Computed values

Formula	Space group	Method	Remark	Result
CdZn4Te4Se	Imm2	r2SCAN and r2SCAN+rVV10	signs depend on the cell's orientation	ionic contribution to the Pockels coefficient r51 0.22 pm/V; ionic contribution to the Pockels coefficient r13 0.21 pm/V; ionic contribution to the Pockels coefficient r42 -0.33 pm/V; ionic contribution to the Pockels coefficient r23 -0.20 pm/V; ionic contribution to the Pockels coefficient r33 0.02 pm/V
Cd₄TeSe₂S	No. 121	r2SCAN and r2SCAN+rVV10	signs depend on the cell's orientation	ionic contribution to the Pockels coefficient r41 0.85 pm/V; ionic contribution to the Pockels coefficient r63 0.81 pm/V
ZnIn₂SnO₆ (zinc indium tin oxide)	No. 146	r2SCAN	signs depend on the cell's orientation	ionic contribution to the Pockels coefficient r13 -1.83 pm/V; ionic contribution to the Pockels coefficient r33 -2.00 pm/V; ionic contribution to the Pockels coefficient r11 -0.21 pm/V; ionic contribution to the Pockels coefficient r51 -0.21 pm/V; ionic contribution to the Pockels coefficient r22 -0.08 pm/V; ionic contribution to the Pockels coefficient r41 0.14 pm/V
ZnSnAsP	No. 9	r2SCAN	signs depend on the cell's orientation	ionic contribution to the Pockels coefficient r23 0.77 pm/V; ionic contribution to the Pockels coefficient r13 -0.83 pm/V; ionic contribution to the Pockels coefficient r42 0.86 pm/V; ionic contribution to the Pockels coefficient r51 -0.87 pm/V; ionic contribution to the Pockels coefficient r11 0.26 pm/V; ionic contribution to the Pockels coefficient r33 -0.03 pm/V